We ran DD-r²SCANH with spin-orbit coupling on CuBe2GaTe4 (space group I-42m) and found that its computed band gap is 1.46 eV.
We ran HSE06 hybrid DFT on Ca48Ge7BO64 (space group Fm-3m) and found that its computed band gap is 0.00 eV.